Relaxed structures from a DFT study of Mg on Al's site at the Al core of the 90° Shockley partial in AlAs (F-43m)

They can include metastable forms and reference structures, such as a clean host or a free molecule. Learned potentials proposed many of the starting structures, and made any amorphous part.

The defect in the dipole's cell (Al287As288Mg, charge +1), relaxed in r2SCAN:
576
Lattice="19.6482 -19.728 0.0167 22.0094 19.728 -0.0284 0 0 16.0645" pbc="T T T"
As 20.436 -16.857 0.014
Al 22.732 -16.022 0.019
As 15.681 -13.565 0.013
As 22.63 -13.561 0.01
Al 18.007 -12.739 0.013
As 10.991 -10.267 0.026
As 17.979 -10.276 0.007
Al 20.301 -9.455 0.004
Al 29.539 -6.212 0.019
Al 8.6 -6.095 0.023
As 8.453 -3.662 0.032
As 29.608 -3.745 0.014
Al 3.814 -2.869 0.017
Al 1.111 0.415 0.019
As 35.474 2.829 0.011
Al 37.801 3.703 -0.011
As 30.652 6.118 0.039
As 16.727 6.178 -0.004
As 23.63 6.171 -0.005
Al 19.038 6.987 -0.007
Al 25.963 6.988 0.003
Al 32.99 6.974 0.006
As 12.155 9.427 -0.012
As 19.058 9.44 0.002
As 25.996 9.449 0.001
Al 14.458 10.219 0.024
Al 21.363 10.276 -0.005
Al 28.324 10.277 0.014
As 21.322 12.736 -0.008
As 28.299 12.736 -0.001
Al 16.723 13.48 -0.004
Al 23.632 13.564 -0.01
As 23.511 16.024 -0.02
Al 18.886 16.825 -0.022
As 3.453 -0.417 0.081
Al 8.018 0.464 0.056
Al 30.636 3.638 0.099
As 14.431 12.663 0.072
Al 31.925 -3.019 0.229
As 32.48 -0.612 0.744
As 34.781 -0.62 1.751
Al 10.993 0.678 1.82
As 28.854 -0.471 1.938
Al 24.373 0.432 1.928
As 16.978 -16.849 2.016
Al 19.291 -16.018 2.021
As 19.174 -13.562 2.018
As 26.055 -13.507 1.999
Al 14.48 -12.769 2.022
Al 21.482 -12.738 2.017
As 14.478 -10.289 2.017
As 21.452 -10.279 2.01
As 28.332 -10.257 1.997
Al 16.814 -9.459 2.018
Al 30.649 -9.518 2.007
Al 9.829 -9.397 2.036
Al 23.755 -9.445 2.01
As 30.644 -7.086 2.012
As 16.863 -6.988 2.018
As 23.791 -6.989 2.004
As 9.846 -6.907 2.022
Al 19.199 -6.171 2.009
Al 26.098 -6.179 2.002
Al 12.218 -6.105 1.992
As 5.009 -3.666 2.048
As 12.328 -3.661 1.96
As 19.344 -3.705 2.009
As 26.202 -3.717 1.994
Al 35.153 -3.051 2.017
Al 14.686 -2.921 1.998
Al 21.681 -2.866 1.995
Al 28.507 -2.93 2.012
Al 7.338 -2.81 2.046
As 15.112 -0.447 2.023
As 22.02 -0.413 1.977
Al 17.477 0.41 1.995
Al 39.326 0.428 1.972
As 4.224 2.871 2.008
As 17.734 2.863 1.994
As 24.69 2.879 1.985
As 10.903 3.065 1.984
Al 34.199 3.586 2.022
Al 20.057 3.701 1.993
Al 27.06 3.685 1.999
Al 6.472 3.78 1.981
Al 13.225 3.782 2.028
As 34.149 6.08 2.004
As 13.281 6.213 1.997
As 20.166 6.158 2.003
As 27.139 6.151 2.007
Al 8.695 7.037 1.965
Al 15.594 6.98 2.012
Al 22.481 6.998 2.003
As 15.606 9.422 2.028
As 29.515 9.446 2.022
As 22.518 9.458 2.005
Al 17.905 10.246 2.012
Al 24.838 10.289 2.007
As 17.867 12.699 2.014
As 24.81 12.753 2.002
Al 20.158 13.542 2.001
Al 27.134 13.595 2.005
As 20.037 16.001 1.988
Al 22.325 16.845 1.987
As 21.996 19.3 1.989
Al 32.936 -6.308 2.121
Al 4.663 0.428 2.059
Al 29.487 6.963 2.051
As 7.061 -0.335 2.172
As 31.766 2.784 2.154
As 32.894 -3.873 2.264
Al 31.084 0.415 2.475
As 11.784 -0.443 3.821
As 38.12 -0.428 3.921
Al 27.705 0.419 3.893
Al 35.742 0.415 3.888
As 20.441 -16.856 4.028
Al 22.738 -16.024 4.035
As 15.679 -13.574 4.025
As 22.626 -13.568 4.025
Al 18.005 -12.747 4.024
Al 24.917 -12.732 4.024
As 10.992 -10.281 4.037
As 17.983 -10.286 4.019
As 24.882 -10.283 4.017
Al 20.303 -9.461 4.017
Al 27.181 -9.482 4.01
Al 13.326 -9.433 4.03
As 13.356 -6.956 4.022
As 20.35 -6.999 4.011
As 27.186 -7.045 4.011
Al 29.502 -6.336 4.02
Al 22.663 -6.164 4.009
Al 15.705 -6.142 4.026
Al 8.686 -6.025 4.034
As 29.496 -3.917 4.003
As 36.285 -3.777 4.047
As 15.837 -3.664 4.042
As 22.796 -3.704 4.001
As 8.702 -3.506 4.039
Al 3.781 -2.876 4.038
Al 11.198 -2.867 3.956
Al 18.206 -2.874 4.018
Al 25.111 -2.875 3.998
As 3.456 -0.419 4.021
As 18.523 -0.418 4.037
As 25.403 -0.419 3.967
Al 1.131 0.419 4.002
Al 20.889 0.422 3.996
As 28.212 2.841 4.028
As 14.324 2.883 3.997
As 21.193 2.873 3.997
As 35.452 2.856 4.01
As 7.538 3.028 4.02
Al 16.632 3.699 4.012
Al 23.53 3.711 3.993
Al 37.797 3.694 3.989
Al 9.805 3.866 4.042
As 16.717 6.15 4.018
As 23.642 6.173 4.005
As 9.836 6.288 3.982
Al 12.149 7.023 4.011
Al 19.025 6.975 4.012
Al 25.975 7.002 4.011
Al 32.991 6.958 4.02
As 19.052 9.428 4.016
As 12.15 9.455 4.012
As 26.021 9.472 4.011
Al 14.464 10.208 4.044
Al 21.355 10.268 4.013
Al 28.354 10.318 4.021
As 21.315 12.727 4.009
As 28.359 12.804 4.01
Al 16.724 13.495 4.03
Al 23.623 13.556 4.007
As 23.489 16.014 4.002
Al 18.883 16.846 3.986
Al 14.058 0.441 4.056
Al 30.623 3.629 4.15
As 30.647 6.108 4.082
As 14.449 12.642 4.088
Al 31.706 -3.043 4.266
Al 8.018 0.63 4.293
As 31.193 -0.624 4.8
Al 10.325 0.621 5.466
As 28.881 -0.617 5.774
As 34.811 -0.484 5.928
Al 39.307 0.415 5.939
As 16.958 -16.86 6.027
Al 19.278 -16.032 6.034
As 19.165 -13.573 6.034
As 26.051 -13.514 6.048
Al 14.518 -12.739 6.038
Al 21.475 -12.748 6.034
As 14.501 -10.273 6.031
As 21.445 -10.289 6.027
As 28.33 -10.251 6.024
Al 16.831 -9.452 6.027
Al 23.747 -9.455 6.022
Al 30.645 -9.498 6.041
Al 9.832 -9.409 6.045
As 30.642 -7.061 6.049
As 16.88 -6.988 6.017
As 23.778 -7.002 6.019
As 9.843 -6.917 6.044
Al 19.212 -6.17 6.018
Al 26.085 -6.207 6.02
Al 12.196 -6.087 6.033
As 26.165 -3.756 6.014
As 5.008 -3.703 6.032
As 19.36 -3.709 6.012
Al 28.473 -3.036 6
Al 21.691 -2.866 6.011
Al 35.128 -2.948 6.036
Al 7.324 -2.823 6.038
As 22.021 -0.415 5.996
Al 24.346 0.444 5.987
As 4.204 2.873 6.037
As 17.744 2.86 6.015
As 24.673 2.89 6.008
As 10.965 2.954 5.963
Al 20.061 3.696 6.008
Al 27.03 3.708 6.012
Al 13.248 3.75 6.011
As 13.284 6.193 6.004
As 20.17 6.156 6.017
As 27.13 6.169 6.025
As 34.197 6.157 6.028
Al 8.693 7.04 6.005
Al 15.591 6.978 6.031
Al 22.485 6.991 6.014
As 15.608 9.421 6.05
As 22.518 9.451 6.018
As 29.511 9.463 6.037
Al 17.909 10.238 6.026
Al 24.838 10.277 6.019
As 17.878 12.687 6.027
As 24.802 12.738 6.014
Al 20.161 13.551 6.015
Al 27.124 13.568 6.014
As 20.036 16.013 6
Al 22.325 16.853 6.006
As 22.012 19.313 5.979
Al 32.944 -6.299 6.107
As 12.253 -3.592 6.057
Al 14.665 -2.817 6.056
As 6.749 -0.417 6.122
Al 4.473 0.412 6.075
Al 17.366 0.415 6.056
Al 34.276 3.695 6.053
Al 6.464 3.766 6.056
Al 29.475 6.986 6.065
As 32.91 -3.86 6.195
As 14.979 -0.359 6.164
As 31.943 2.833 6.173
Al 32.598 0.456 6.489
As 10.202 -0.412 7.73
As 25.561 -0.411 7.935
Al 27.945 0.426 7.906
Al 35.967 0.395 7.889
As 20.428 -16.86 8.047
As 15.684 -13.573 8.047
As 22.626 -13.562 8.045
Al 18.009 -12.745 8.044
Al 24.909 -12.693 8.04
As 17.985 -10.282 8.036
As 24.893 -10.244 8.034
Al 20.305 -9.458 8.035
Al 13.329 -9.441 8.037
Al 27.198 -9.435 8.028
As 13.375 -6.966 8.018
As 20.352 -6.995 8.028
As 27.227 -6.985 8.032
Al 15.725 -6.164 8.025
Al 22.666 -6.16 8.027
As 36.277 -3.799 8.024
As 15.865 -3.702 8.013
As 22.809 -3.695 8.018
As 29.609 -3.744 8.046
Al 18.223 -2.879 8.018
Al 25.127 -2.858 8.015
Al 10.837 -2.8 7.954
As 18.587 -0.433 7.996
As 38.271 -0.437 7.98
Al 20.905 0.425 7.994
As 35.474 2.827 8.043
As 7.616 2.88 8.025
As 21.198 2.876 8.017
As 28.242 2.865 8
As 14.402 3.012 8.017
Al 23.528 3.719 8.018
Al 37.802 3.697 8.022
Al 9.862 3.782 7.976
Al 16.686 3.761 8.023
As 9.844 6.224 7.991
As 16.754 6.2 8.034
As 23.636 6.175 8.026
Al 12.149 6.996 8.013
Al 19.052 7.005 8.028
Al 25.967 6.992 8.035
Al 32.991 6.97 8.039
As 12.152 9.431 8.02
As 19.068 9.454 8.035
As 26.002 9.454 8.033
Al 21.37 10.284 8.027
Al 28.331 10.28 8.047
As 21.326 12.742 8.024
As 28.303 12.745 8.032
Al 16.722 13.482 8.028
Al 23.635 13.567 8.023
As 23.515 16.025 8.013
Al 18.883 16.827 8.011
Al 22.722 -16.024 8.055
As 10.991 -10.27 8.059
Al 29.54 -6.211 8.051
Al 8.617 -6.132 8.057
As 8.518 -3.673 8.062
Al 3.819 -2.868 8.052
As 3.444 -0.42 8.119
Al 1.105 0.413 8.054
Al 7.911 0.403 8.1
Al 30.636 3.637 8.13
As 30.651 6.118 8.071
Al 14.456 10.22 8.058
As 14.43 12.665 8.104
Al 31.925 -3.018 8.261
Al 13.958 0.614 8.269
As 32.48 -0.611 8.777
Al 11.643 0.614 9.421
As 34.781 -0.619 9.784
As 12.268 -3.577 9.885
As 26.056 -13.52 10.028
As 14.483 -10.298 10.044
As 21.452 -10.279 10.044
As 28.329 -10.257 10.027
Al 16.819 -9.466 10.043
Al 30.647 -9.515 10.039
Al 23.754 -9.443 10.043
As 30.643 -7.083 10.045
As 16.872 -6.998 10.036
As 23.791 -6.985 10.037
Al 19.206 -6.174 10.034
Al 26.098 -6.174 10.037
Al 12.201 -6.07 9.992
As 19.36 -3.709 10.023
As 26.201 -3.713 10.028
Al 21.692 -2.862 10.02
Al 28.507 -2.929 10.045
Al 14.711 -2.838 10
As 28.85 -0.469 9.969
As 15.287 -0.436 10.042
As 22.042 -0.411 9.991
Al 17.557 0.408 10.031
Al 24.387 0.434 9.952
Al 39.33 0.427 10.009
As 4.218 2.867 10.04
As 10.962 2.944 9.965
As 17.773 2.867 10.025
As 24.696 2.883 10.017
Al 20.076 3.708 10.029
Al 27.063 3.688 10.031
Al 6.473 3.76 10.005
Al 13.224 3.809 9.991
As 34.149 6.079 10.038
As 13.293 6.24 10.033
As 20.18 6.165 10.034
As 27.142 6.155 10.039
Al 8.695 7.036 9.987
Al 15.603 6.994 10.039
Al 22.491 7.004 10.036
As 22.524 9.464 10.037
Al 17.91 10.255 10.043
Al 24.843 10.292 10.04
As 17.87 12.706 10.046
As 24.815 12.756 10.035
Al 20.16 13.547 10.034
Al 27.138 13.593 10.044
As 20.037 16.005 10.019
Al 22.325 16.847 10.018
As 22.002 19.302 10.031
As 16.978 -16.851 10.051
Al 19.29 -16.02 10.057
As 19.173 -13.564 10.052
Al 14.482 -12.775 10.053
Al 21.482 -12.738 10.051
Al 9.834 -9.4 10.072
As 9.848 -6.907 10.062
As 5.037 -3.671 10.067
Al 35.152 -3.051 10.05
Al 7.368 -2.802 10.115
Al 4.644 0.421 10.106
Al 34.199 3.585 10.054
Al 29.489 6.967 10.083
As 15.613 9.434 10.06
As 29.518 9.451 10.057
Al 32.935 -6.307 10.154
As 7.025 -0.349 10.241
As 31.764 2.784 10.186
As 32.893 -3.872 10.298
Al 31.081 0.415 10.507
As 11.791 -0.383 11.741
Al 27.704 0.421 11.927
Al 35.742 0.416 11.921
Al 24.919 -12.733 12.048
As 24.881 -10.283 12.047
Al 20.302 -9.46 12.05
Al 27.181 -9.482 12.04
Al 13.324 -9.423 12.041
As 20.349 -6.997 12.043
As 27.185 -7.045 12.044
As 13.355 -6.943 12.015
Al 15.712 -6.156 12.038
Al 22.661 -6.161 12.042
As 29.494 -3.916 12.037
As 15.861 -3.69 12.016
As 22.795 -3.7 12.034
Al 18.226 -2.879 12.026
Al 25.11 -2.871 12.032
Al 11.239 -2.788 11.971
As 18.632 -0.433 12.049
As 25.401 -0.416 12.002
As 38.119 -0.428 11.956
Al 1.141 0.42 12.048
Al 14.088 0.407 11.975
Al 20.958 0.423 12.032
As 14.33 2.87 11.975
As 21.21 2.878 12.035
As 35.452 2.856 12.043
As 7.554 3.017 12.037
Al 16.628 3.695 12.016
Al 23.542 3.717 12.03
Al 37.797 3.695 12.023
Al 9.833 3.832 11.961
As 16.723 6.149 12.042
As 23.65 6.179 12.039
As 9.844 6.267 11.986
Al 12.146 7.031 12.029
Al 19.028 6.976 12.038
Al 25.981 7.007 12.045
As 19.055 9.43 12.046
As 12.148 9.462 12.046
As 26.026 9.477 12.045
Al 21.358 10.27 12.044
As 21.318 12.729 12.041
As 28.368 12.811 12.047
Al 23.625 13.558 12.039
As 23.494 16.016 12.026
Al 18.883 16.847 12.019
As 20.444 -16.856 12.064
Al 22.742 -16.025 12.068
As 15.679 -13.574 12.059
As 22.627 -13.569 12.059
Al 18.005 -12.747 12.057
As 10.993 -10.277 12.073
As 17.983 -10.285 12.052
Al 29.501 -6.335 12.053
Al 8.697 -6.008 12.08
As 36.286 -3.776 12.08
As 8.73 -3.492 12.091
Al 3.788 -2.876 12.06
As 3.47 -0.419 12.082
As 28.213 2.843 12.062
As 30.648 6.111 12.115
Al 32.991 6.962 12.054
Al 14.464 10.212 12.074
Al 28.359 10.325 12.058
As 14.449 12.645 12.12
Al 16.724 13.497 12.063
Al 30.623 3.63 12.182
Al 31.705 -3.043 12.3
Al 8.05 0.62 12.324
As 31.19 -0.624 12.833
Al 10.385 0.698 13.423
As 28.878 -0.616 13.808
Al 13.235 3.763 13.945
As 28.334 -10.259 14.05
As 16.875 -6.987 14.047
Al 12.218 -6.069 14.036
As 26.161 -3.756 14.049
As 19.355 -3.709 14.042
As 12.334 -3.614 13.994
Al 28.47 -3.036 14.034
Al 14.697 -2.918 14.037
Al 21.689 -2.867 14.045
As 15.119 -0.45 14.025
As 34.809 -0.484 13.96
Al 17.487 0.41 14.034
Al 24.357 0.444 14.032
Al 39.306 0.417 13.973
As 17.736 2.864 14.037
As 24.677 2.891 14.047
As 10.955 3.024 13.952
Al 20.062 3.699 14.039
Al 27.033 3.71 14.048
As 13.291 6.2 14.026
As 20.168 6.157 14.047
Al 8.702 7.029 14.011
Al 15.595 6.982 14.046
Al 22.485 6.992 14.046
As 24.803 12.739 14.046
Al 20.162 13.551 14.047
Al 27.125 13.573 14.05
As 20.039 16.013 14.03
Al 22.329 16.853 14.035
As 22.01 19.312 14.015
As 16.959 -16.858 14.061
Al 19.28 -16.029 14.069
As 19.165 -13.57 14.068
As 26.056 -13.509 14.072
Al 14.515 -12.729 14.066
Al 21.476 -12.746 14.066
As 14.495 -10.262 14.053
As 21.443 -10.286 14.061
Al 16.828 -9.45 14.058
Al 23.746 -9.455 14.053
Al 30.645 -9.497 14.073
Al 9.834 -9.391 14.081
As 30.642 -7.061 14.083
As 23.776 -7.001 14.052
As 9.854 -6.899 14.084
Al 32.944 -6.299 14.14
Al 19.207 -6.171 14.05
Al 26.083 -6.207 14.053
As 4.992 -3.698 14.053
Al 35.128 -2.948 14.069
Al 7.314 -2.841 14.09
As 22.037 -0.417 14.053
Al 4.525 0.417 14.125
As 4.219 2.875 14.067
Al 34.276 3.697 14.085
Al 6.476 3.775 14.062
As 27.133 6.171 14.059
As 34.197 6.159 14.06
Al 29.477 6.99 14.098
As 15.61 9.423 14.08
As 22.517 9.451 14.051
As 29.515 9.467 14.071
Al 17.911 10.238 14.055
Al 24.837 10.278 14.052
As 17.879 12.686 14.058
As 32.911 -3.86 14.228
As 6.818 -0.414 14.184
As 31.943 2.834 14.206
Al 32.597 0.456 14.52
As 10.408 -0.27 15.786
Al 27.945 0.425 15.943
Al 35.965 0.396 15.92
As 13.37 -6.965 16.045
Mg 10.896 -2.822 16.011
As 25.561 -0.414 15.98
As 38.267 -0.439 16.01
Al 20.898 0.421 16.043
Al 14.466 0.627 16.046
As 28.243 2.863 16.034
As 14.306 3.008 16.03
Al 16.662 3.738 16.048
Al 9.842 3.816 15.969
As 9.843 6.246 16.022
Al 12.152 6.993 16.036
Al 24.912 -12.691 16.067
As 24.894 -10.243 16.064
Al 13.329 -9.434 16.067
Al 27.202 -9.443 16.056
As 20.345 -6.991 16.064
As 27.229 -6.991 16.063
Al 15.719 -6.173 16.061
Al 22.662 -6.161 16.062
As 36.279 -3.801 16.056
As 15.866 -3.709 16.054
As 22.801 -3.696 16.056
Al 18.221 -2.892 16.054
Al 25.122 -2.86 16.05
As 18.569 -0.438 16.051
As 7.608 2.913 16.055
As 21.187 2.872 16.051
Al 23.522 3.716 16.052
